Q: What does r2SCAN meta-GGA give for Zr3Zn2In (space group P4/mmm, tetragonal)?
A: The main component V_zz of the EFG tensor at Zn is -2.35 ×10²¹ V/m², the quadrupole asymmetry parameter for zinc is 0.00, the abs(C_Q) for Zn is 6.92 MHz, the frequency of the uppermost Zn NQR line is 2.08 MHz, the main component V_zz of the EFG tensor at In is -11.0 ×10²¹ V/m² and the quadrupole asymmetry parameter for indium is 0.00.

Experiment gives Na2Po (Fm-3m) a density of 4.08 g/cm³ (fluorite type, calculated from lattice parameter).
Task: estimate the r2SCAN+rVV10 result for antifluorite sodium polonide.
Answer: E above hull 0.0 meV/atom, cohesive energy of the solid 2.51 eV atom⁻¹, mass per unit volume 4.15 g/cm^3 and ΔE_f with SOC -0.872 eV atom⁻¹

Q: What does r2SCAN meta-GGA give for AuRhS2 (space group R-3m, rhombohedral)?
A: The n(Au 5d) per atom summed over filled states is 9.5, the VBM-referenced center of mass of the occupied Au 5d partial DOS is -3.12 eV, the n(Rh 4d) per atom summed over filled states is 7.8, the VBM-referenced center of mass of the occupied Rh 4d partial DOS is -2.59 eV, the n(S 3p) per atom summed over filled states is 4.4 and the VBM-referenced center of mass of the occupied S 3p partial DOS is -3.92 eV.

Q: What does r2SCAN meta-GGA give for PtP2 (space group Pnnm)?
A: The main component V_zz of the EFG tensor at P is 3.25 ×10²¹ V/m² and the quadrupole asymmetry parameter for phosphorus is 0.51.

Task: estimate the HSE06 hybrid DFT result for Fr2EuP2O7 (space group C2/c, monoclinic).
Answer: calculated minimum direct band gap 2.61 eV

Q: What does r2SCAN meta-GGA give for CaAg4Al (space group Cmmm, orthorhombic)?
A: The elastic constant C44 is 24.1 GPa, the elastic constant C55 is 31.4 GPa and the elastic constant C66 is 28.4 GPa.

Q: What does r2SCAN+rVV10 give for BaLaCuSe3 (space group Cmcm, orthorhombic)?
A: The incompressibility is 47 GPa.

Q: What does r2SCAN meta-GGA give for Ti2Ru3Ga (space group P-3m1, trigonal)?
A: The main component V_zz of the EFG tensor at Ga is -0.19 ×10²¹ V/m², the quadrupole asymmetry parameter for gallium is 0.00, the abs(C_Q) for Ga is 0.778 MHz and the frequency of the uppermost Ga NQR line is 0.389 MHz.

Q: What does r2SCAN meta-GGA give for tricalcium tellurate (space group P21/c, monoclinic)?
A: The E_form is -2.62 eV atom⁻¹.

Q: What does r2SCAN+rVV10 give for Rb3La3HfS8 (space group R-3m, rhombohedral)?
A: The calculated bandgap is 2.49 eV.

Task: estimate the r2SCAN+rVV10 result for SnTe2 (space group P63mc).
Answer: imaginary dielectric function ε_2 (interband only) at 0.5 eV 14, imaginary dielectric function ε_2 (interband only) at 0.75 eV 23, imaginary dielectric function ε_2 (interband only) at 1 eV 24, imaginary dielectric function ε_2 (interband only) at 1.25 eV 30, imaginary dielectric function ε_2 (interband only) at 1.5 eV 25 and imaginary dielectric function ε_2 (interband only) at 2 eV 10

Q: What does r2SCAN meta-GGA give for Hf4ZnC2Sb (space group P-6m2)?
A: The main component V_zz of the EFG tensor at Zn is -12.0 ×10²¹ V/m², the quadrupole asymmetry parameter for zinc is 0.00, the abs(C_Q) for Zn is 35.4 MHz, the frequency of the uppermost Zn NQR line is 10.6 MHz, the main component V_zz of the EFG tensor at C is 0.12 ×10²¹ V/m² and the quadrupole asymmetry parameter for carbon is 0.00.